{"formula": "cubic NaTlCl2", "sg": "Fd-3m, No. 227", "xc": "HSE06 hybrid DFT", "theoretical band gap [eV]": 3.76}
{"formula": "monoclinic ThO(CN2)", "sg": "C2/m, No. 12", "xc": "HSE06 hybrid DFT", "theoretical band gap [eV]": 3.93}